Calculated properties

r²SCAN+rVV10 with HSE06 band edges predicts that F on Te's site in AgGaTeSe (Cc) has a transition level above valence band (+1/-1) of 0.82 eV and a transition level below conduction band (+1/-1) of 0.48 eV.

HSE06 predicts that the point defect C_{P} in orthorhombic zinc tin phosphide (ZnSnP14) (Pnma) (Wyckoff position 8d at (0.02, 0.58, 0.85)) has a transition level above valence band (0/-1) of 0.40 eV and a transition level below conduction band (0/-1) of 1.48 eV.

HSE06 predicts that the point defect Sn_{In} in cubic ordered In0.75Al0.25Sb (P-43m) has a transition level above valence band (+1/0) of 0.84 eV and a transition level below conduction band (+1/0) of 0.00 eV.

DD-RSH-CAM gives the point defect H_{i} in monoclinic zinc beryllium selenide (ZnBe2Se3) (Cc) a transition level above valence band (+1/-1) of 1.92 eV and a transition level below conduction band (+1/-1) of 2.06 eV.

r²SCAN with HSE06 band edges gives Al on Sn's site in Al4SnO7 (Pmn21) a transition level above valence band (+1/0) of 2.95 eV, a transition level below conduction band (+1/0) of 1.72 eV, a transition level above valence band (0/-1) of 4.38 eV and a transition level below conduction band (0/-1) of 0.28 eV.

r²SCAN with HSE06 band edges gives interstitial H in Ag2CO3 (P21/m) (remark: further charges may be stable) a transition level above valence band (+1/-1) of 1.55 eV and a transition level below conduction band (+1/-1) of 0.33 eV.

HSE06 gives the point defect Li_{Sr} in orthorhombic SrHfO3 (strontium hafnate) (Pnma) (remark: further charges may be stable) a transition level above valence band (+1/-1) of 0.79 eV and a transition level below conduction band (+1/-1) of 5.07 eV.

r²SCAN with HSE06 band edges predicts that the point defect N_{Ga} in monoclinic ordered Ga0.25Al0.75N (Cm) has a transition level above valence band (+2/+1) of 1.05 eV, a transition level below conduction band (+2/+1) of 3.84 eV, a transition level above valence band (+1/0) of 2.29 eV, a transition level below conduction band (+1/0) of 2.60 eV, a transition level above valence band (0/-1) of 2.58 eV and a transition level below conduction band (0/-1) of 2.31 eV.

HSE06 gives the point defect V_{Cd} in tetragonal magnesium mercury cadmium telluride (MgHg2CdTe4) (I-42m) (remark: further charges may be stable) a transition level above valence band (+2/0) of 0.19 eV, a transition level below conduction band (+2/0) of 0.92 eV, a transition level above valence band (0/-2) of 0.57 eV and a transition level below conduction band (0/-2) of 0.55 eV.

DD-RSH-CAM predicts that the point defect Nb_{Hf} in tetragonal Y2Hf2O5Se2 (I4/mmm) has a transition level above valence band (+1/0) of 1.50 eV, a transition level below conduction band (+1/0) of 2.11 eV, a transition level above valence band (0/-1) of 2.71 eV and a transition level below conduction band (0/-1) of 0.90 eV.

HSE06 gives the point defect V_{S} in monoclinic Ag2In2Se3S (C2) a transition level above valence band (+2/0) of 0.36 eV and a transition level below conduction band (+2/0) of 0.81 eV.

HSE06 gives the point defect O_{N} in monoclinic calcium aluminum nitride (Ca3Al2N4) (C2/c) (Wyck. 8f, x/a = 0.16, y/b = 0.07, z/c = 0.58) a transition level above valence band (+1/0) of 3.69 eV and a transition level below conduction band (+1/0) of 0.06 eV.